Calculations on RuO4 adsorbed on a full inhibitor layer of pivalic acid (bound by tBuCOOH + OH* → C5H9O2* + H2O; 2.8 per nm²), less one molecule per cell, on non-crystalline SiO₂ with 4.1 surface OH groups per square nanometer (1.45 nm² cell) with r²SCAN+rVV10 (remark: one patch of a glass that a learned potential made; the slab has a lower form) yield a shortest distance from the molecule's O to the surface's Si of 3.19 Å, a height of the precursor's Ru above the undisturbed layer's top heavy atom of -2.0 Å and a net Bader charge of the adsorbed molecule of -0.03 e. Calculations on the elementary step SiHI₂* + * → SiHI* + I* on Mo(111) with harmonic transition-state theory on optB88-vdW//rev-vdW-DF2 (remark: the same calculation in rev-vdW-DF2 missed its lab check on barriers; the saddle is mainly another motion than the bond's breaking; a reactant or product has no intact minimum; further bonds break past the saddle) yield a log10 of the forward rate constant in s⁻¹ (200 °C) of 12.0, a log10 of the forward rate constant in s⁻¹ (300 °C) of 12.1 and a log10 of the forward rate constant in s⁻¹ (400 °C) of 12.1. Calculations on an In atom (bonded to 6 O; 3.89 Å from the defect) at an O vacancy (charge +2; the missing O was bonded to 2 In and 1 Ga; nearest metals In at 2.1 Å, In at 2.2 Å, Ga at 2.2 Å, In at 3.2 Å and In at 3.9 Å) in amorphous In-Ga-Zn oxide (In:Ga:Zn = 4:1:1) with LAK on r²SCAN geometries (remark: such values missed their lab check, which had only other elements; a learned potential made the glass) yield a quadrupole coupling C_Q of ¹¹⁵In of -176 MHz. Calculations on the aqueous cleavage of the Si-H bond of Si(OSiH3)(SiH3)(OH)-H (a cluster model of silicon with oxygen) by water (3 further explicit waters, in pure water, associative path) with ωB97M-V/SMD//B3LYP-D4 (remark: this method missed its lab check) yield a Gibbs energy barrier at 25 °C (largest rise from the reactants or any minimum reached first) of 93.6 kJ/mol and a log10 of the Eyring rate per bond in s⁻¹ (25 °C, in pure water) of -3.6. With PBE0-D3(BJ)//ωB97X-D3(BJ), we obtain for the gas-phase dissociative electron attachment e⁻ + TeF5 → TeF4 + F⁻ (remark: not checked against measurements) a thermochemical threshold energy at 0 K of -1.51 eV. With B2GP-PLYP-D3(BJ)//ωB97X-D3(BJ), we obtain for the gas-phase dissociation SiMe(OMe)3 → SiMe(OMe)2 + OCH3 (remark: not checked against measurements) a bond dissociation energy at 0 K of 5.24 eV. Calculations on the point defect Fe_Mg in rock-salt MgO (in its lowest form at each charge) with DFT (r2SCAN) (remark: the supercell may bias an open shell's anisotropy; not checked against measurements) yield a lowest principal value of the elastic dipole (positive if it expands the crystal) (charge 0) of 0.2 eV, a middle principal value of the elastic dipole (positive if it expands the crystal) (charge 0) of 2.6 eV and a highest principal value of the elastic dipole (positive if it expands the crystal) (charge 0) of 2.6 eV. Calculations on an O atom (bonded to 2 In and 1 Ga; to 2 In, 1 Ga and 1 Zn without the defect; 3.18 Å from the defect) at an O vacancy holding two H (charge 0; as two H on metals; the missing O was bonded to 1 In and 3 Zn; nearest metals Zn at 1.9 Å, In at 2.0 Å, Zn at 2.1 Å, Zn at 2.9 Å and Zn at 3.1 Å) in reduced-density amorphous InGaZnO₄ (ρ = 4.75 g cm⁻³) with DFT (r2SCAN) (remark: not checked against measurements; a learned potential made the glass; with the core hole its sign may differ) yield an initial-state O 1s binding-energy shift (relative to its element's mean in the defect-free film) of -0.16 eV and an initial-state O 1s binding-energy shift (relative to the same atom without the defect) of -0.29 eV. With a mean-field microkinetic model on optB88-vdW//rev-vdW-DF2 (worse than guessing on published processes), we obtain for thermal ALD of Mo₃Si on Si-terminated Mo₃Si(110) using MoF₅ and then SiH₃N(CH₃)₂ (doses: 10 Pa for 2 s then 100 Pa for 10 s, with 5 s purges) (remark: this model missed its lab check; growth from the precursor alone may be false; some by-products' volatility is assumed; saturation is unsure, as dense layers rebuild the surface; self-limited growth, off the film's composition, with solid C favoured) a net Mo growth per cycle (100 °C) of 1.1 atoms/nm² and a net Si growth per cycle (100 °C) of 2.2 atoms/nm². Calculations on the reactant complex of the gas-phase reaction Ru(EtCp)2 + C6H5OH → Ru(OC6H5)(EtCp) + EtCpH (singlet; second reactant: a molecular model of a phenolic hydroxyl; surface modeled: an oxidised carbon mask, or a resist; EtCpH: 1-ethylcyclopentadiene) with PBE0-D3(BJ)//ωB97X-D3(BJ) (remark: not checked against measurements) yield an enthalpy at 298 K relative to the separated reactants of -32.7 kJ/mol. With DD-r²SCAN, we obtain for B on Ge's site next to a vacancy of Si in zinc-blende SiGe [F-43m] (an ordered alloy, net spin 1 μB at charge 0 and 2 μB at charge -1) (remark: the spin is unsure) a transition level above valence band (0/-1) of 0.38 eV and a transition level below conduction band (0/-1) of 0.72 eV. Calculations on Ge-Cl bond breaking in Ge(OH)₃-Cl (etchant: H₃PO₄, solvent: water) (3 further explicit waters, etchant at 1 mol/L, associative path) with PBE0-D3(BJ)/SMD//B3LYP-D4 (remark: this method missed its lab check) yield a Gibbs energy barrier at 25 °C (largest rise from the reactants or any minimum reached first) of 24.9 kJ/mol and a log10 of the Eyring rate per bond in s⁻¹ (25 °C, 1 mol/L of etchant) of 8.4.